Calculated properties

Mo2NbSnS8 [Amm2] by rVV10 => density 4.468 g cm⁻³, average nearest-neighbor distance ⟨dNN⟩ 2.476 Å, lattice parameter a 12.15 Å, b lattice parameter 6.903 Å, cell length c 11.70 Å, average distance from the Nb site to its 6 nearest neighbors 2.516 Å